DFT results

According to DFT-r2SCAN, RbNa2Cd2F7 (I4/mmm) has a modulus of the sodium nuclear quadrupole coupling e²Qq/h of 1.87 MHz, a highest Na NQR frequency of 0.937 MHz, an electric field gradient V_zz at Cd of -1.71 ×10²¹ V/m² and a η_Q(Cd) of 0.00.
According to DFT-r2SCAN, monoclinic HfZr2C2 (C2/c, No. 15) has a plasma frequency ω_p of 3.64 eV, a r.m.s. Fermi speed of 4.06 ×10⁵ m/s, a resistivity–mean free path product (ρλ) of 16.8 ×10⁻¹⁶ Ω m², a ħω_p,min of 2.80 eV, a highest plasma frequency ω_p in any direction of 4.14 eV and a ρ × λ (best axis) of 14.3 ×10⁻¹⁶ Ω m².
At the DFT-r2SCAN level, Ba6Sn2N (P21/c) shows an electric field gradient V_zz at Sn of -3.48 ×10²¹ V/m², a η_Q(Sn) of 0.95, an electric field gradient V_zz at N of -0.096 ×10²¹ V/m², a η_Q(N) of 0.76, a modulus of the nitrogen nuclear quadrupole coupling e²Qq/h of 0.048 MHz and a highest N NQR frequency of 0.045 MHz.
According to DFT-r2SCAN, La4Pt2Ag5 (P2/m) has an elastic constant C11 of 96.9 GPa, an elastic constant C12 of 49.2 GPa, an elastic constant C13 of 52.5 GPa, an elastic constant C22 of 83.4 GPa, an elastic constant C23 of 59.0 GPa and an elastic constant C33 of 76.6 GPa.
According to DFT-r2SCAN, tetragonal Ba2PdAu4Ga3 (P-4m2, No. 115) has a small-sphere absorption in water over the 400–700 nm range of 25 μm²/μm³ and a small-sphere absorption in water over the 700–1350 nm range of 5.7 μm²/μm³.
At the DFT-HSE06 level, AgSb2F12 (P-1) shows a computed smallest valence-to-conduction band separation at the same k-point of 3.07 eV and a computed E_g (with SOC) of 3.03 eV.
According to r2SCAN+rVV10, orthorhombic CsNaP3 (Fmmm, No. 69) has a hole effective mass along the a axis of 0.46 m0, a m_h* along b of 0.48 m0 and a hole effective mass along the c axis of 1.1 m0.
At the DFT-r2SCAN level, monoclinic MgAg8In2 (C2/m, No. 12) shows a plasma frequency ω_p of 6.99 eV, a r.m.s. Fermi speed of 11.5 ×10⁵ m/s, a resistivity–mean free path product (ρλ) of 12.2 ×10⁻¹⁶ Ω m², a ħω_p,min of 6.53 eV, a highest plasma frequency ω_p in any direction of 7.29 eV and a ρ × λ (best axis) of 11.5 ×10⁻¹⁶ Ω m².